Simulation summary

[HSE06] wolframite-type iron(III) niobate, -2% (001) biaxial strain: calculated band gap = 3.06 eV [experiment: unstrained FeNbO4 (monoclinic, P2/c): optical gap 2.04 eV (powder, diffuse reflectance)]